DFT-r2SCAN predicts that rhombohedral NdIrH6 (R-3m, #166) has a hole eff. mass (ab plane) of 0.45 m_0 and a c-axis hole effective mass of 0.38 m_0.
r²SCAN+rVV10 predicts that tetragonal SrAg2InSe4 (I-42m, #121) has a reflectivity for light of wavelength 450 nm of 30 %, a reflectivity for light of wavelength 550 nm of 28 %, a reflectivity for light of wavelength 633 nm of 25 % and a reflectivity for light of wavelength 650 nm of 24 %.
DFT-r2SCAN gives tetragonal MgAg14Sn (P4/mmm, #123) an average Bader volume of Mg of 6.4 Å^3, an average Bader volume of Ag of 18.4 Å^3 and an average Bader volume of Sn of 19.7 Å^3.
r²SCAN+rVV10 gives monoclinic Ba3Zn2Sb2As2 (C2/m, #12) an average Bader volume of Ba of 28.6 Å^3, an average Bader volume of Zn of 17.3 Å^3, an average Bader volume of Sb of 40.4 Å^3 and an average Bader volume of As of 36.4 Å^3.
DFT-r2SCAN gives Mn4Cu2Ga2N (P4/mmm) an average net Bader charge per Mn atom of 0.71 e, an average net Bader charge per Cu atom of -0.31 e, an average net Bader charge per Ga atom of -0.27 e and an average net Bader charge per N atom of -1.67 e.
r²SCAN+U predicts that sarcopside-type Co3(PO4)2 has an absolute difference between majority- and minority-spin VBM energies of 0.07 eV and an opposite-spin CBM relative to the overall CBM of 0.18 eV.
DFT-r2SCAN gives tetragonal RhNbO4 (I41md, #109) an average net Bader charge per Rh atom of 1.48 e, an average net Bader charge per Nb atom of 2.85 e and an average net Bader charge per O atom of -1.08 e.
r²SCAN+rVV10 predicts that orthorhombic BaSrMnSe3 (Pnma, #62) has a computed direct band gap of 1.85 eV.
DFT-r2SCAN gives monoclinic Rb3Sr2SbO6 (C2/m, #12) an electron effective mass m* of 0.41 m_0.
DFT-r2SCAN gives tetragonal LaRhIrGe2 (P4/nmm, #129) a DOS at the Fermi level (SOC included) of 0.55 per eV per atom.
DFT-r2SCAN predicts that hexagonal Sc2MoFe3 (P63/mmc, #194) has a magnitude of the Mo quadrupole coupling constant of 4.91 MHz, a frequency of the uppermost Mo NQR line of 1.47 MHz, an EFG tensor eigenvalue V_zz for Fe of -4.16 ×10²¹ V/m² and a quadrupole asymmetry parameter for iron of 0.17.
DFT-r2SCAN predicts that orthorhombic Li3AlSb2 (Ibam, #72) has a computed direct band gap of 0.84 eV and a computed band-gap energy (incl. SOC) of 0.27 eV.
DFT-r2SCAN predicts that cubic ScMgZrIr (F-43m, #216) has a n(Sc 3d) per atom summed over filled states of 1.9, a normalized first moment of the occupied Sc 3d projected density of states about E_F of -2.27 eV, a n(Zr 4d) per atom summed over filled states of 3.4, a normalized first moment of the occupied Zr 4d projected density of states about E_F of -2.18 eV, a n(Ir 5d) per atom summed over filled states of 8.0 and a normalized first moment of the occupied Ir 5d projected density of states about E_F of -3.11 eV.
r²SCAN+rVV10 predicts that orthorhombic Cs2Np2S5 (Cmce, #64) has a total magnetic moment per atom of 0.67 Bohr magnetons per atom.
DFT-r2SCAN gives tetragonal SrCuAs2 (P4/nmm, #129) a volume per atom of 21.7 Å³/atom.
DFT-r2SCAN predicts that tetragonal Sr2Pt4In3Bi (P-4m2, #115) has a DOS at the Fermi level of 0.38 per eV per atom.
r²SCAN+rVV10 gives SrCaPdZn (R3m) a shear modulus μ of 11.1 GPa, an E of 29.6 GPa, a Poisson's ratio ν of 0.33, a mass per unit volume of 4.08 g/cm^3, a bulk modulus of 26.4 GPa and a universal anisotropy index (5G_V/G_R + K_V/K_R − 6) of 1.3.
DFT-r2SCAN predicts that tetragonal Y2Pd3GaAl4 (P-4m2, #115) has an ε_2 at 3 eV excluding the intraband (Drude) term of 8.4 and an ε_2 at 5 eV excluding the intraband (Drude) term of 7.6.
DFT-r2SCAN gives tetragonal Nb5WMn4 (P4/mmm, #123) a worst-axis resistivity scaling figure of merit ρ_0 × λ of 16.6 ×10⁻¹⁶ Ω m².
DFT-r2SCAN gives tetragonal TiTa3Ir4 (P4/mmm, #123) a L* (CIELAB colour) of 77, a CIELAB red-green coordinate a* of -2, a colour coordinate b* of -5 and a chroma C* of 5.
DFT-r2SCAN predicts that hexagonal La2Pd6Sb3 (P-62m, #189) has an ε_2 at 0.5 eV excluding the intraband (Drude) term of 76, an ε_2 at 0.75 eV excluding the intraband (Drude) term of 36, an ε_2 at 1 eV excluding the intraband (Drude) term of 32, an ε_2 at 1.25 eV excluding the intraband (Drude) term of 31, an ε_2 at 1.5 eV excluding the intraband (Drude) term of 22 and an ε_2 at 2 eV excluding the intraband (Drude) term of 19.
r²SCAN+rVV10 gives La5YP6 (C2/m) a wavelength of the reflectance dip of 480 nm and a reflectance at the dip of 30 %.
r²SCAN shifted to the HSE06 gap predicts that monoclinic Rb5Zr4F21 (P21, #4) has a 589 nm refractive index along an indicatrix axis inclined at 44° to a of 1.48, a refractive index at 589 nm at 36° to the c axis of 1.49 and a refractive index along the b axis at 589 nm of 1.50.
DFT-r2SCAN predicts that Ta4Nb3Au2 (C2/m) has an average net Bader charge per Ta atom of 0.38 e, an average net Bader charge per Nb atom of 0.46 e and an average net Bader charge per Au atom of -1.45 e.
r²SCAN+U gives orthorhombic Sr2MoO4 (Immm, #71) a single-crystal elastic constant C11 of 333 GPa, a single-crystal elastic constant C12 of 55.9 GPa, a single-crystal elastic constant C13 of 79.5 GPa, a single-crystal elastic constant C22 of 260 GPa, a single-crystal elastic constant C23 of 86.2 GPa and a single-crystal elastic constant C33 of 244 GPa.
DFT-r2SCAN gives orthorhombic TiTa2B4 (Immm, #71) a single-crystal elastic constant C11 of 619 GPa, a single-crystal elastic constant C12 of 157 GPa, a single-crystal elastic constant C13 of 107 GPa, a single-crystal elastic constant C22 of 503 GPa, a single-crystal elastic constant C23 of 159 GPa and a single-crystal elastic constant C33 of 614 GPa.
DFT-r2SCAN predicts that Eu4Ir (I41/amd) has a mean imaginary part of the interband dielectric function from 800 to 2500 nm of 30.
DFT-r2SCAN predicts that monoclinic HfB2O5 (P21/c, #14) has an E(VB) − E(VB−1) of 0.00 eV.
r²SCAN+rVV10 predicts that tetragonal Cs2GeI2Br4 (I4/mmm, #139) has a volume per atom of 36.1 Å³/atom.
r²SCAN shifted to the HSE06 gap predicts that triclinic EuMoO4Cl (P-1, #2) has a 589 nm refractive index along an indicatrix axis inclined at 54° to b of 1.97, a refractive index (589 nm, nearly ⊥ ab plane) of 2.63 and a 589 nm refractive index along an indicatrix axis inclined at 35° to a of 3.47.
DFT-r2SCAN predicts that monoclinic Ca5N2Se2 (C2/m, #12) has a volume per atom of 21.8 Å³/atom.
DFT-HSE06 gives monoclinic C5H5AgN2O4 (C2/c, #15) a computed energy gap of 3.99 eV.